DFT results

When V2ZrO5 [Cc] is calculated with r²SCAN+U, the maximum atomic magnetic moment μ_max is 1.50 μ_B, the Js is 0.00 T and the energy of the lowest non-ferromagnetic order relative to the ferromagnetic state is -1 meV per magnetic atom.